Simulation summary

| Compound | Symmetry | Functional | Cell parameter a [Å] | Unit-cell edge length c [Å] |
|---|---|---|---|---|
| AlVC2 | P63mc, #186 | PBEsol | 3.288 | 9.826 |